Cu₆In₂N (space group Fm3̄m) by PBEsol → K0 134 GPa
Ti₅W₄ (space group P3̄m1) by PBEsol → K0 178 GPa
ordered Si₀.₂₅Ge₀.₇₅C (space group P4̄3m) by PET-OMAD-S (machine-learned potential) → K0 187 GPa
ordered AlP₀.₂₅As₀.₇₅ (space group C2/m) by HSE06 → K0 96 GPa
ordered Hf₀.₅Zr₀.₅Ir₂Ga (space group Cmmm) by HSE06 → K0 236 GPa
GaNbO₄ (space group Pnc2) by PBEsol → K0 189 GPa
Al₇As₃P₄ (space group R3) by SevenNet-l3i5 (machine-learned potential) → K0 80 GPa
ordered CsNa₀.₇₅Li₀.₂₅Se (space group I4̄2m) by PET-OMAD-S+D3(BJ) (machine-learned potential) → K0 24 GPa
ordered ZnSe₀.₁₂₅Te₀.₈₇₅ (space group P4̄m2) by PET-OMat-S (machine-learned potential) → K0 44 GPa
ordered Cd₀.₂₅Zn₀.₇₅Te₀.₅Se₀.₅ (space group Amm2) by PBEsol → K0 53 GPa
AlIrRhTa (space group I4̄m2) by PBEsol → K0 257 GPa
CuNi₂Ta₄ (space group Cmmm) by SevenNet-l3i5 (machine-learned potential) → K0 218 GPa
BGa₂NSb₂ (space group Imm2) by PET-MAD-S 1.6 (machine-learned potential) (remark: doubtful: the cell is unstable against strain in DFT) → K0 73 GPa
ordered Na₀.₅Li₀.₅BeAs (space group P3̄m1) by PBEsol → K0 48 GPa
CaF₆KSc (space group P6̄) by HSE06 → K0 84 GPa
Al₃CuSc₂ (space group P6̄m2) by MACE-MPA-0 (machine-learned potential) → K0 77 GPa
Al₂CuPSe₂ (space group I4̄m2) by PET-OMat-S (machine-learned potential) → K0 70 GPa
CoFe₅Te₆ (space group R3̄) by PET-OMat-S (machine-learned potential) → K0 34 GPa
ordered Sr₁.₇₅Ca₀.₂₅As (space group C2/m) by PBEsol → K0 34 GPa
Ag₂Al₃CuS₆ (space group C2) by PBEsol → K0 80 GPa
BaNa₂O₄Sn (space group I4̄2m) by PBEsol → K0 61 GPa
Ba₂MgSb₂ (space group Cmc2₁) by PBEsol → K0 32 GPa
ordered In₁.₅Ga₁.₅AsBi₂ (space group Pmm2) by PBEsol → K0 44 GPa
ordered Sc₀.₅In₀.₂₅Al₀.₂₅N (space group Cmmm) by PBEsol → K0 209 GPa
CdO₆SeTi (space group P312) by PBEsol → K0 130 GPa
ClKN₂Na (space group C2/m) by PET-MAD-S 1.6 (machine-learned potential) → K0 23 GPa
BeZn4S4Te (space group R3m) by PET-MAD-S 1.6 (machine-learned potential) → K0 71 GPa
Cl₂Mg₂Se (space group P3̄m1) by rev-vdW-DF2 → K0 30 GPa
CuRhSnZr (space group F4̄3m) by PBEsol → K0 165 GPa
NiIr7 (space group Fm-3m) by PBEsol → K0 361 GPa
Na2AuBr (space group Fm-3m) by vdW-DF3-opt2 → K0 24 GPa
ordered AlP₀.₂₅As₀.₂₅Sb₀.₅ (space group Amm2) by PET-OMAD-S (machine-learned potential) → K0 61 GPa